Computed values

Nb3VCr2Co2 (Cmmm) was studied in r2SCAN+rVV10, where its cell volume per atom equals 13.6 Å³ per atom.
Within DFT-r2SCAN, PtNi2CuGa4 (P4mm) is found to have a cell volume per atom of 13.0 Å³ per atom.